Computed values

DD-PBE0 on HSE06 geometries run on wurtzite AlN, substitutional As on the N site (AsN), charge +3, spin 1/2, about C1 symmetry, nucleus: Al with 4 N at 1.86 to 1.91 Å, 4.97 Å from the atom with the most spin (remark: the isotropic part lacks core polarization) finished: ²⁷Al isotropic hyperfine coupling constant = 9.49 MHz, ²⁷Al anisotropic hyperfine constant b (A∥ = a + 2b) = 2.07 MHz
HSE06 run on α-Al2O3 (space group R-3c), Fe at an interstitial site (Fe_i), charge +3, spin 1/2, about Ci symmetry, nucleus: Al with 6 O at 1.80 to 2.10 Å, 2.85 Å from the atom with the most spin, mean of 2 alike, the lower in isotropic coupling's size of 2 such (remark: the isotropic part lacks core polarization) finished: ²⁷Al isotropic hyperfine coupling constant = 3.09 MHz, ²⁷Al anisotropic hyperfine constant b (A∥ = a + 2b) = 1.03 MHz